Computed values

HSE06 gives Ag on Si's site next to interstitial H in diamond cubic Si (Fd-3m) (charge -1, spin 1/2, about Cs symmetry, nucleus: Si with 4 Si at 2.36 to 2.37 Å, 3.84 Å from the atom with the most spin, mean of 2 alike) (remark: not fully relaxed) an integrated spin magnetization in the atom's Voronoi volume of 0.034 electrons, a PAW-sphere s spin population of the atom of 0.003 electrons, a p contribution to the site's PAW-sphere spin magnetisation of 0.012 electrons and an atomic d spin population ρ_d (PAW sphere) of 0.001 electrons.